Simulation summary

| crystal | space group | functional | surface energy [J/m²] |
|---|---|---|---|
| ordered InSb0.5As0.5(1 1 0) slab | P-4m2, #115 | r²SCAN+rVV10 | 0.7 |